## Y4Pd3Ga16 [P4/mmm], wavelength: 633, thickness: 10
PBEsol results
mean absorption of a small sphere in water from 400 to 700 nm: 10.5 μm² per μm³
mean absorption of a small sphere in water from 700 to 1350 nm: 3.13 μm² per μm³
mean ε2 of the transitions between bands from 800 to 2500 nm: 46.4